Computed values

* RbKAuP (Ama2), neutral gold antisite on the potassium site, calculated in a cell of 32 atoms: r2SCAN mean outward relaxation of the nearest neighbours around the defect -0.075 angstrom, maximum change in position of a host atom 0.798 angstrom
* GaAlBAs3 (Imm2), (100) face, 11.3 Å thin film: LDA (remark: doubtful) electron work function 4.91 eV
* spinel dimagnesium silicate, copper incorporated on the silicon sublattice, substituted fraction x = 1/8: MACE-MPA-0 (machine-learned potential) substitutional energy 8.73 eV
* SbSeO, tellurium incorporated on the antimony sublattice in a sheet, substituted fraction x = 1/10: r2SCAN electron work function 4.93 eV
* AuAg4Sn (Amm2), (110) face, 7.7 Å thin film: r2SCAN (remark: doubtful: the cells may differ in a second way, such as a distortion that only some of them made, so their differences needn't come from the stated change) DOS within ~0.2 eV of EF 0.320 states/eV per atom
* Au4Al (I4/m), (110) surface, 10.2 Å film: HSE06 (remark: doubtful) DOS within ~0.2 eV of EF 0.257 states/eV per atom
* Ti2ZnGe3 (Amm2): LDA (remark: doubtful: it includes the strain energy of another functional's geometry) formation energy from the elements -0.48 eV/atom
* AuAg4In (P3m1), (11-20) surface, 7.4 Å film: HSEsol calculated band-gap energy 0.00 eV